First-principles data

At the vdW-DF-C09 level, Y3CBi in P4/mbm shows a N(E) within ~0.2 eV of E_F of 0.655 states/eV per atom.

At the HSE06 level, a thin film exposing the (100) face of TaGa2Al (about 11 Å thick ({110} on the underlying tetragonal axes), with Cd for the outermost Al) shows a WF of 4.0 eV.

At the HSE06 level, a neutral native hydrogen interstitial (H_i) in orthorhombic Ca2AsH in #63 (32-atom cell, from the pure elements) (remark: doubtful: it includes the strain energy of another functional's geometry) shows an energy of formation of 1.6 eV.

At the r2SCAN level, the (111) facet of cubic Pt3O4 in #223 (4.8 Å film) shows a N(E) within ~0.2 eV of E_F of 1.200 states/eV per atom.

According to LDA, sulfur on the iodine site (S_I) (site 2 of 2) in tetragonal Na5BrI4 in #139 (1 in 12) (remark: doubtful: it includes the strain energy of another functional's geometry) has a ΔE_sub of 2.8 eV.

At the MEAM (force field) level, the (010) surface of VCo5 in Cmmm (10.5 Å film) shows an E_surf of 2.1 J m-2.

According to r2SCAN, orthorhombic CdSnHg2Se4 in #31 has a formation energy of -0.3 eV atom⁻¹.

According to PET-OMat-S+D3(BJ) (machine-learned potential), orthorhombic Cs2AuAs in #63 has a formation energy of -0.5 eV atom⁻¹.

At the LDA level, Na substituting for Ca (site 1 of 2) in Ca8AuBi5 in I-4 (6.25% Na) shows a theoretical largest gap near E_F of 0.423 eV and a theoretical energy of the lowest unoccupied state relative to the highest occupied state of 0.000 eV.

At the PBEsol level, a (001) film of Ge3Te4 (about 12 Å thick, with S for the outermost Te) shows a mean nearest-neighbor separation of 2.687 angstrom, a vertical distance between the top and bottom atoms of 9.020 angstrom and a nearest-neighbor distance between a substituted site and the rest of the film of 2.454 angstrom.

At the r2SCAN level, zinc on the aluminum site (Zn_Al) (site 1 of 2) in tetragonal InGaAl2N4 in #82 (1 in 8) shows a net spin magnetisation per cell of 0.989 μ_B and a maximum atom-resolved spin moment of 0.150 μ_B.

According to PBEsol, the (010) facet of monoclinic MoNiB2 in #11 (6.0 Å film) has an E_surf of 3.4 J m-2.

At the PBEsol level, aluminum on the silicon site (Al_Si) in cubic Mo6GaSi in #200 (1 in 4) shows a ΔE_sub of 0.5 eV.

At the MACE-MPA-0 (machine-learned potential) level, tetragonal BaCaGa in #129 shows a lowest q = 0 optical phonon frequency ν_opt (minus sign if imaginary) of 49.42 cm⁻¹.

According to r2SCAN, the (001) facet of tetragonal YCu4 in #139 (4.4 Å film) has a N(E) within ~0.2 eV of E_F of 0.577 states/eV per atom.

According to mBEEF, selenium on the tellurium site (Se_Te) in rhombohedral NiTe in #160 (1 in 15) has a N(E) within ~0.4 eV of E_F of 0.521 states/eV per atom.

At the PBEsol level, orthorhombic Rb2CoNi2S4 in #69 shows a N(E) within ~0.4 eV of E_F of 0.344 states/eV per atom, a spin polarisation near the Fermi level of -63.87 % and a maximum atom-resolved spin moment of 0.862 μ_B.

At the PET-OMat-S (machine-learned potential) level, Pd3Ni3GeSi2 in P-62m shows an arithmetic mean of the Voigt and Reuss shear moduli of 53.06 GPa, a VRH Young's modulus of 144.4 GPa, an elastic stiffness constant C11 of 248.1 GPa, an elastic stiffness constant C12 of 132.4 GPa, an elastic stiffness constant C13 of 157.2 GPa and an elastic stiffness constant C33 of 183.6 GPa.

At the HSE06 level, cesium on the barium site (Cs_Ba) in hexagonal BaPtBi in #187 (1 in 8) shows a ΔE_sub of 2.4 eV.

According to r2SCAN, a neutral barium vacancy (V_Ba) (next to 7 Ba and 1 Sr) in triclinic Ba8Sr2Ca in #2 (33-atom cell, from the pure elements) has an energy of formation of 0.9 eV.

According to r2SCAN, a neutral Se-on-Te antisite (site 2 of 2) in Pb7S2Se2Te3 in P-1 (28-atom cell) has a theoretical largest gap near E_F of 0.795 eV and a theoretical energy of the lowest unoccupied state relative to the highest occupied state of 0.795 eV.

At the PBEsol level, the (0001) facet of rhombohedral Pd in #166 (13.6 Å film) shows an E_surf of 1.6 J m-2. In experiments on Pd (fcc, Fm-3m), the mean surface energy is 2.1 J/m².

According to r2SCAN, monoclinic TaNb3As4Se4 in #5 has a formation energy of -0.7 eV atom⁻¹.

At the HSE06 level, the (010) surface of RbAgH2Br4 in I222 (12.1 Å film) shows a theoretical electronic band gap of 4.4 eV.

At the vdW-DF3-opt2 level, S substituting for C (site 5 of 8) in TaNbC2 in R3m (4.17% S) shows a N(E) within ~0.4 eV of E_F of 0.348 states/eV per atom.

At the r2SCAN-L level, a neutral Hf-on-Pd antisite (site 2 of 5) in HfPd14Ag in P4/mmm (32-atom cell) (remark: doubtful) shows a N(E) within ~0.4 eV of E_F of 0.921 states/eV per atom.

According to HSE06, the (0001) facet of rhombohedral CoPt2Al4 in #166 (6.8 Å film) (remark: doubtful) has a WF of 4.6 eV.

At the LAK level, the (100) facet of tetragonal Rb2AgAuH6 in #139 (8.7 Å film) shows an E_vac − E_VBM of 5.0 eV.

According to Stillinger-Weber (force field), the (100) facet of tetragonal CdHgS2 in #115 (18.6 Å film) has an E_surf of 0.8 J m-2.

According to SevenNet-l3i5 (machine-learned potential), orthorhombic La5P4As in #71 (remark: without LO-TO splitting) has a top zone-centre optical mode of 243 cm⁻¹.

At the r2SCAN level, orthorhombic RhNi3Si2 in #26 shows a N(E) within ~0.4 eV of E_F of 0.303 states/eV per atom.

According to optB88-vdW, the (11-20) facet of rhombohedral AuGaS2 in #166 (7.2 Å film) (remark: doubtful: it includes the strain energy of another functional's geometry) has an E_surf of 0.3 J m-2.